DFT results

Compound	Symmetry	Case	Functional	Remark	Result
BaPdBiSb	P2<sub>1</sub>/m	neutral v<sub>Pd</sub> center, 32-atom simulation cell	HISS	-	N(E) within ~0.4 eV of E<sub>F</sub> 0.329 states/eV per atom
ordered Mg<sub>0.25</sub>Hg<sub>0.25</sub>Zn<sub>0.5</sub>S (11-20)	R3m	slab thickness = 5.9 Å	DFT-HSE06	-	surface energy σ 0.40 J/m^2
CaLa<sub>3</sub>Pt<sub>8</sub>	Cm	K<sub>La</sub> center (next to 1 Ca, 3 La and 12 Pt), 1 out of 9	DFT-PBEsol	-	N(E) within ~0.4 eV of E<sub>F</sub> 0.557 states/eV per atom
AuAg<sub>2</sub>Sn	P4/mmm	neutral Au<sub>Ag</sub> center, supercell size: 32 atoms, reference: pure elements	vdW-DF-cx	doubtful: it includes the strain energy of another functional's geometry	formation energy E<sub>f</sub> -0.02 eV
NbAu<sub>2</sub> (001)	I4/mmm	slab thickness = 18.1 Å	DFT-PBEsol	-	vacuum work function 4.54 eV
Li<sub>12</sub>Cu<sub>3</sub>Se<sub>2</sub>Br<sub>13</sub>	Cm	well-separated dopants	DFT (LDA)	doubtful: the moment doesn't fit the electron count, so bands are partly filled on this k-mesh	total magnetic moment per cell 0.828 μ_B; largest single-site spin moment (m<sub>max</sub>) 0.594 μ_B
BaCaSb (100)	P4/nmm	slab thickness = 9.9 Å	r²SCAN+D3(BJ)+SOC	-	surface energy σ 0.55 J/m^2
Mg2Cd3S5	R-3m	In substituting for Cd (site 2 of 2), 1 in 9	r²SCAN+SOC	-	ΔE<sub>sub</sub> 0.54 eV
SrCo2N2	I4/mcm	(100) surface, 12.0 Å film	EV93	-	vacuum work function 2.88 eV
andalusite (Al<sub>2</sub>SiO<sub>5</sub>)	-	In<sub>Si</sub> center, 1 out of 4	DFT-r2SCAN	-	total magnetic moment per cell 1 μ_B; largest single-site spin moment (m<sub>max</sub>) 0.500 μ_B
Sn<sub>2</sub>GeS<sub>2</sub>Se<sub>4</sub>	C2/m	2D slab, thickness of 2 layers	HSE06+D3	-	average distance from each atom to its closest neighbor 2.564 Å; out-of-plane distance between the outermost atoms 9.332 Å; average interlayer spacing 6.254 Å
AuSn<sub>2</sub>Sb (11-20)	R3m	slab thickness = 4.1 Å	DFT-r2SCAN	-	vacuum work function 4.79 eV